Simulation summary

orthorhombic InGaAsSb in P2221, substitutional tellurium impurity at the antimony site, substituted fraction x = 1/8
functional: DFT-r2SCAN
length of lattice vector a: 6.141 Å
b lattice parameter: 6.162 Å
cell parameter along the c axis: 6.127 Å
average distance from the dopant site to its 4 nearest neighbors: 2.825 Å
relative change in volume per atom: 1.022 %

tetragonal Ni8AgCu3Sn4 in P4/mmm, substitutional gallium impurity at the tin site (next to 4 Ag, 2 Cu and 8 Ni), substituted fraction x = 1/8
functional: DFT-r2SCAN
length of lattice vector a: 4.215 Å
cell parameter along the c axis: 11.81 Å
average distance from the dopant site to its 14 nearest neighbors: 2.733 Å
relative change in volume per atom: -1.392 %

hexagonal Ta2IrAl3 in P63/mmc
functional: DFT-r2SCAN
length of lattice vector a: 5.130 Å
cell parameter along the c axis: 8.035 Å
ρ: 11.52 g/cm3
⟨dNN⟩: 2.631 Å
mean interatomic distance between tantalum and its 16 nearest neighbouring atoms: 2.999 Å

orthorhombic ordered Ga0.75Al0.25As in Fmm2
functional: DFT-HSE06
length of lattice vector a: 8.038 Å
b lattice parameter: 8.042 Å
cell parameter along the c axis: 11.36 Å
ρ: 4.848 g/cm3
⟨dNN⟩: 2.459 Å
mean interatomic distance between gallium and its 4 nearest neighbouring atoms: 2.462 Å